First-principles data

rigid-ion Morse (force field) run on SiO2 in P6422, +1.5% biaxial strain in the (0001) plane finished: elastic strain energy = 2.899 meV per atom, avg. in-plane stress (+ = tension) = 2.230 GPa
SevenNet-l3i5 (machine-learned potential) run on Ag1 In1 Te2 in P4̄m2, +2.4% [001]/[110] shear strain finished: elastic strain energy = 0.901 meV per atom, stress in shear = 0.344 GPa
SevenNet-0 (machine-learned potential) run on Bi3 In5 in I4/mcm, -0.75% [110] uniaxial strain finished: elastic strain energy = 0.044 meV per atom, uniaxial stress (+ tensile, − compressive) = -0.055 GPa
DFT (PBE) run on ordered Cs₀.₅Rb₀.₅CuHfN₂ in I4̄2m, (001) biaxial strain, ε∥ = +1.5%, ε⊥ = 0 finished: elastic strain energy = 5.658 meV per atom, avg. in-plane stress (+ = tension) = 3.121 GPa
PET-OMAD-S (machine-learned potential) run on ordered Ge₀.₅Si₀.₅O₂ in Cmmm, +4.5% [001]/[010] shear strain finished: elastic strain energy = 8.556 meV per atom, stress in shear = 7.025 GPa
PET-OMat-S (machine-learned potential) run on Ga2 N1 P1 in P3m1, (0001) biaxial strain, ε∥ = -4.5%, ε⊥ = 0 finished: elastic strain energy = 50.58 meV per atom, avg. in-plane stress (+ = tension) = -12.13 GPa
DFT (PBE) run on As1 Ga1 Lu1 P1 in Pmm2, (010) in-plane biaxial strain of -0.8% finished: elastic strain energy = 1.077 meV per atom, avg. in-plane stress (+ = tension) = -0.797 GPa
DFT-LDA run on SnSi7 in Amm2, +2% biaxial strain in the (001) plane finished: elastic strain energy = 7.829 meV per atom, avg. in-plane stress (+ = tension) = 2.937 GPa
DFT (r2SCAN) run on shandite Ni₃Pb₂S₂, (0001) in-plane biaxial strain of +1.5% finished: elastic strain energy = 2.357 meV per atom, avg. in-plane stress (+ = tension) = 1.508 GPa
PET-OMAD-S (machine-learned potential) run on Cl1 Cs1 in Pm3̄m, (110) in-plane biaxial strain of -1.5% finished: elastic strain energy = 1.756 meV per atom, avg. in-plane stress (+ = tension) = -0.584 GPa
PET-OMat-S (machine-learned potential) run on ceria (CeO₂) in Fm3̄m, +1.5% [111] uniaxial strain finished: elastic strain energy = 1.223 meV per atom, uniaxial stress (+ tensile, − compressive) = 1.924 GPa
PET-OMat-S+D3(BJ) (machine-learned potential) run on Cd6 S7 Zn1 in I4̄m2, (110) in-plane biaxial strain of -1% finished: elastic strain energy = 0.816 meV per atom, avg. in-plane stress (+ = tension) = -0.534 GPa